harmonic transition-state theory on optB88-vdW//rev-vdW-DF2 predicts that the decomposition of adsorbed MoCl to Mo and Cl adatoms on Mo(110) precovered with 6.2 × 10¹⁴ I atoms/cm² (1.12 nm² cell) (remark: the same calculation in rev-vdW-DF2 missed its lab check on clean surfaces' barriers; the barrier may be too high, as the path starts above the reactants' lowest state) has a log10 of the forward rate constant in s⁻¹ (200 °C) of 5.0, a log10 of the forward rate constant in s⁻¹ (300 °C) of 6.2, a log10 of the forward rate constant in s⁻¹ (400 °C) of 7.1 and a log10 of the backward rate constant in s⁻¹ (300 °C, per site at unit coverages) of 4.4.

harmonic transition-state theory on r2SCAN+rVV10//rev-vdW-DF2 gives c-[CCHCHCCHCH]* → CHCHCCHCHC* on W(110) (remark: the same calculation in rev-vdW-DF2 missed its lab check on barriers) a log10 of the forward rate constant in s⁻¹ (200 °C) of 6.6, a log10 of the forward rate constant in s⁻¹ (300 °C) of 7.7, a log10 of the forward rate constant in s⁻¹ (400 °C) of 8.5 and a log10 of the backward rate constant in s⁻¹ (300 °C) of -7.2.

harmonic transition-state theory on optB88-vdW//rev-vdW-DF2 predicts that the reaction Rh(acac)3* → Rh(CH3C(O)CHC(CH2)O)(acac)2* + H* on Rh(111) precovered with 5.1 H per nm² (1.57 nm² cell, acac: acetylacetonate) (remark: the same calculation in rev-vdW-DF2 missed its lab check on clean surfaces' barriers; may be too fast, as any rise to the separated fragments isn't counted) has a log10 of the forward rate constant in s⁻¹ (200 °C) of 8.0, a log10 of the forward rate constant in s⁻¹ (300 °C) of 8.8 and a log10 of the forward rate constant in s⁻¹ (400 °C) of 9.4.

harmonic transition-state theory on r2SCAN+rVV10//rev-vdW-DF2 predicts that SiBr2I2* → SiBrI2* + Br* on the Si-terminated (10-11) surface of hexagonal MoSi2 (remark: the same calculation in rev-vdW-DF2 missed its lab check on barriers; the surface itself rearranges) has a log10 of the forward rate constant in s⁻¹ (200 °C) of 6.9, a log10 of the forward rate constant in s⁻¹ (300 °C) of 8.0, a log10 of the forward rate constant in s⁻¹ (400 °C) of 8.7, a log10 of the backward rate constant in s⁻¹ (300 °C, per site at unit coverages) of -5.1 and a log10 of the reaction probability per collision from the gas (300 °C) of -4.1.

harmonic transition-state theory on rev-vdW-DF2 gives CH3CH(ads) → CH3(ads) + CH(ads) on mixed-terminated (N/Ti) TiN(100) (remark: this method missed its lab check on barriers) a log10 of the forward rate constant in s⁻¹ (200 °C) of -0.4, a log10 of the forward rate constant in s⁻¹ (300 °C) of 2.0, a log10 of the forward rate constant in s⁻¹ (400 °C) of 3.8 and a log10 of the backward rate constant in s⁻¹ (300 °C, per site at unit coverages) of 5.5.

harmonic transition-state theory on rev-vdW-DF2 gives the reaction Ru(cyclo[CH2CHCHCHCHCH])* → Ru* + cyclo[CH2CHCHCHCHCH]* on Ru(0001) (remark: this method missed its lab check on barriers; the path may rise further; only an estimate, as no saddle converged) a log10 of the forward rate constant in s⁻¹ (200 °C) of 4.3, a log10 of the forward rate constant in s⁻¹ (300 °C) of 5.7, a log10 of the forward rate constant in s⁻¹ (400 °C) of 6.7 and a log10 of the backward rate constant in s⁻¹ (300 °C, per site at unit coverages) of 1.4.

harmonic transition-state theory on RPBE//rev-vdW-DF2 gives the reaction Ru(acac)2(CO)* → Ru(acac)(CO)* + acac* on Al-terminated RuAl(100) (acac: acetylacetonate) (remark: no saddle was found on the path) a log10 of the forward rate constant in s⁻¹ (200 °C) of 5.1, a log10 of the forward rate constant in s⁻¹ (300 °C) of 6.5, a log10 of the forward rate constant in s⁻¹ (400 °C) of 7.4 and a log10 of the backward rate constant in s⁻¹ (300 °C, per site at unit coverages) of 5.2.

harmonic transition-state theory on rev-vdW-DF2 predicts that splitting of chemisorbed (CH3)3CNH into adsorbed (CH3)3CN and a hydrogen adatom on Si-terminated Mo5Si3(110) (remark: this method missed its lab check on barriers) has a log10 of the forward rate constant in s⁻¹ (200 °C) of 2.0, a log10 of the forward rate constant in s⁻¹ (300 °C) of 4.0, a log10 of the forward rate constant in s⁻¹ (400 °C) of 5.4 and a log10 of the backward rate constant in s⁻¹ (300 °C, per site at unit coverages) of 0.1.

harmonic transition-state theory on r2SCAN+rVV10//rev-vdW-DF2 predicts that SiHCl2* ⟶ SiCl2* + H* at the Ni-terminated (100) facet of δ-phase Ni2Si (lattice constants b < a < c) (remark: the same calculation in rev-vdW-DF2 missed its lab check on barriers) has a log10 of the forward rate constant in s⁻¹ (200 °C) of 10.5, a log10 of the forward rate constant in s⁻¹ (300 °C) of 11.1, a log10 of the forward rate constant in s⁻¹ (400 °C) of 11.4 and a log10 of the backward rate constant in s⁻¹ (300 °C, per site at unit coverages) of 12.9.

harmonic transition-state theory on r2SCAN+rVV10//rev-vdW-DF2 gives the elementary step CH3OH* + * → CH3* + OH* on Si-terminated NbSi2(10-12) (remark: the same calculation in rev-vdW-DF2 missed its lab check on barriers; a structure isn't fully relaxed; a lower path, on which other bonds change too, may exist) a log10 of the forward rate constant in s⁻¹ (200 °C) of 6.9, a log10 of the forward rate constant in s⁻¹ (300 °C) of 8.1, a log10 of the forward rate constant in s⁻¹ (400 °C) of 9.0, a log10 of the backward rate constant in s⁻¹ (300 °C, per site at unit coverages) of -10.5 and a log10 of the reaction probability per collision from the gas (300 °C) of -2.6.

harmonic transition-state theory on RPBE//rev-vdW-DF2 predicts that the decomposition of the ZnCl adsorbate to Zn and Cl adatoms on nickel (111) has a log10 of the forward rate constant in s⁻¹ (200 °C) of 6.1, a log10 of the forward rate constant in s⁻¹ (300 °C) of 7.1, a log10 of the forward rate constant in s⁻¹ (400 °C) of 7.8 and a log10 of the backward rate constant in s⁻¹ (300 °C, per site at unit coverages) of 10.2.

harmonic transition-state theory on rev-vdW-DF2 gives H loss from SiHN(C(CH3)(NCH3))(CH3)* to give SiN(C(CH3)(NCH3))(CH3)* + H* on the Ir(111) facet (remark: this method missed its lab check on barriers) a log10 of the forward rate constant in s⁻¹ (200 °C) of 5.3, a log10 of the forward rate constant in s⁻¹ (300 °C) of 6.6, a log10 of the forward rate constant in s⁻¹ (400 °C) of 7.5 and a log10 of the backward rate constant in s⁻¹ (300 °C, per site at unit coverages) of 6.2.

harmonic transition-state theory on rev-vdW-DF2 predicts that the reaction Al(CH3CH(CH2)CH3)2* + ScBr3* → Al(CH3CH(CH2)CH3)2Br* + ScBr2* on Al/Sc-terminated Al3Sc(111) (remark: this method missed its lab check on barriers; no saddle was found on the path) has a log10 of the forward rate constant in s⁻¹ (200 °C, per site at unit coverages) of 4.0, a log10 of the forward rate constant in s⁻¹ (300 °C, per site at unit coverages) of 5.6, a log10 of the forward rate constant in s⁻¹ (400 °C, per site at unit coverages) of 6.7 and a log10 of the backward rate constant in s⁻¹ (300 °C, per site at unit coverages) of 13.1.

harmonic transition-state theory on r2SCAN+rVV10//rev-vdW-DF2 gives the surface reaction TiCl4(ads) + SiCl3(ads) → TiCl3(ads) + SiCl4(ads) on Si-terminated C54 TiSi2(111) (remark: the same calculation in rev-vdW-DF2 missed its lab check on barriers; further bonds break past the saddle) a log10 of the forward rate constant in s⁻¹ (200 °C, per site at unit coverages) of 1.7, a log10 of the forward rate constant in s⁻¹ (300 °C, per site at unit coverages) of 3.6, a log10 of the forward rate constant in s⁻¹ (400 °C, per site at unit coverages) of 5.0 and a log10 of the backward rate constant in s⁻¹ (300 °C, per site at unit coverages) of 7.8.

harmonic transition-state theory on RPBE//rev-vdW-DF2 gives the reaction AlH3(N(CH3)3)* → AlH2(N(CH3)3)* + H* on Al-terminated θ-CuAl2(001) precovered with 8.2 Cl per nm² (1.46 nm² cell) (remark: the surface itself rearranges; the saddle has no imaginary mode on a rigid slab; the layer rearranges into a higher form than its reference, and a lower one may exist; may be too fast, as any rise to the separated fragments isn't counted) a log10 of the forward rate constant in s⁻¹ (200 °C) of 8.1, a log10 of the forward rate constant in s⁻¹ (300 °C) of 9.0 and a log10 of the forward rate constant in s⁻¹ (400 °C) of 9.6.

harmonic transition-state theory on r2SCAN+rVV10//rev-vdW-DF2 predicts that the reaction Ta(N(CH3)2)4N* + H* → Ta(N(CH3)2)3N* + HN(CH3)2* on N-terminated ε-TaN(10-11) (remark: the same calculation in rev-vdW-DF2 missed its lab check on barriers) has a log10 of the forward rate constant in s⁻¹ (200 °C, per site at unit coverages) of -12.1, a log10 of the forward rate constant in s⁻¹ (300 °C, per site at unit coverages) of -7.6, a log10 of the forward rate constant in s⁻¹ (400 °C, per site at unit coverages) of -4.5 and a log10 of the backward rate constant in s⁻¹ (300 °C, per site at unit coverages) of -16.8.

harmonic transition-state theory on rev-vdW-DF2 predicts that the SiCl2F2* → SiCl2F* + F* step on the Si-terminated PtSi(011) slab (axes b < a < c) (remark: this method missed its lab check on barriers) has a log10 of the forward rate constant in s⁻¹ (200 °C) of 3.9, a log10 of the forward rate constant in s⁻¹ (300 °C) of 5.4, a log10 of the forward rate constant in s⁻¹ (400 °C) of 6.4, a log10 of the backward rate constant in s⁻¹ (300 °C, per site at unit coverages) of -4.7 and a log10 of the reaction probability per collision from the gas (300 °C) of -8.2.

harmonic transition-state theory on rev-vdW-DF2 gives Co(CH2CHCH2)(ad) + H(ad) → Co(ad) + CH3CHCH2(ad) on Co(0001) (remark: this method missed its lab check on barriers) a log10 of the forward rate constant in s⁻¹ (200 °C, per site at unit coverages) of 1.9, a log10 of the forward rate constant in s⁻¹ (300 °C, per site at unit coverages) of 3.9, a log10 of the forward rate constant in s⁻¹ (400 °C, per site at unit coverages) of 5.3 and a log10 of the backward rate constant in s⁻¹ (300 °C, per site at unit coverages) of 5.9.

harmonic transition-state theory on rev-vdW-DF2 predicts that SiClN(CH3)2(a) → SiN(CH3)2(a) + Cl(a) on CoSi(100)-Co/Si (remark: this method missed its lab check on barriers; the saddle has no imaginary mode on a rigid slab; an earlier saddle may be higher) has a log10 of the forward rate constant in s⁻¹ (200 °C) of 9.3, a log10 of the forward rate constant in s⁻¹ (300 °C) of 10.1 and a log10 of the forward rate constant in s⁻¹ (400 °C) of 10.6.

harmonic transition-state theory on r2SCAN+rVV10//rev-vdW-DF2 gives the reaction CH3C* → CH2C* + H* on Al/Ir-terminated IrAl(110) (remark: the same calculation in rev-vdW-DF2 missed its lab check on barriers) a log10 of the forward rate constant in s⁻¹ (200 °C) of 4.3, a log10 of the forward rate constant in s⁻¹ (300 °C) of 5.6, a log10 of the forward rate constant in s⁻¹ (400 °C) of 6.5 and a log10 of the backward rate constant in s⁻¹ (300 °C, per site at unit coverages) of 5.1.

harmonic transition-state theory on RPBE//rev-vdW-DF2 predicts that AlH(CH3)Cl(ads) → AlHCl(ads) + CH3(ads) on mixed-terminated (Al/Ni) NiAl(110) has a log10 of the forward rate constant in s⁻¹ (200 °C) of 3.2, a log10 of the forward rate constant in s⁻¹ (300 °C) of 4.8, a log10 of the forward rate constant in s⁻¹ (400 °C) of 5.8, a log10 of the backward rate constant in s⁻¹ (300 °C, per site at unit coverages) of 11.5 and a log10 of the reaction probability per collision from the gas (300 °C) of -2.6.

harmonic transition-state theory on r2SCAN+rVV10//rev-vdW-DF2 predicts that the surface reaction SiO_ads → O_ads + Si_ads on the mixed Ni–Si termination of NiSi(111) (remark: the same calculation in rev-vdW-DF2 missed its lab check on barriers) has a log10 of the forward rate constant in s⁻¹ (200 °C) of -1.6, a log10 of the forward rate constant in s⁻¹ (300 °C) of 1.1, a log10 of the forward rate constant in s⁻¹ (400 °C) of 2.9, a log10 of the backward rate constant in s⁻¹ (300 °C, per site at unit coverages) of -0.3 and a log10 of the reaction probability per collision from the gas (300 °C) of 0.0.

harmonic transition-state theory on RPBE//rev-vdW-DF2 predicts that the reaction Al(C2H5)2* + TiI4* → Al(C2H5)2I* + TiI3* on the Al-terminated Al3Ti(110) surface (remark: the saddle is only one stage's, and another may be higher; DFT didn't follow the whole path) has a log10 of the forward rate constant in s⁻¹ (200 °C, per site at unit coverages) of 7.4, a log10 of the forward rate constant in s⁻¹ (300 °C, per site at unit coverages) of 8.2, a log10 of the forward rate constant in s⁻¹ (400 °C, per site at unit coverages) of 8.7 and a log10 of the backward rate constant in s⁻¹ (300 °C, per site at unit coverages) of 8.3.

harmonic transition-state theory on rev-vdW-DF2 predicts that SiHN(C(CH3)(NCH3))(CH3)* → Me-amd* + SiH* on Si-terminated IrSi(011) (b < a < c) (Me-amd: N,N'-dimethylacetamidinate) (remark: this method missed its lab check on barriers; the saddle has no imaginary mode on a rigid slab) has a log10 of the forward rate constant in s⁻¹ (200 °C) of 4.1, a log10 of the forward rate constant in s⁻¹ (300 °C) of 5.5, a log10 of the forward rate constant in s⁻¹ (400 °C) of 6.5 and a log10 of the backward rate constant in s⁻¹ (300 °C, per site at unit coverages) of 8.7.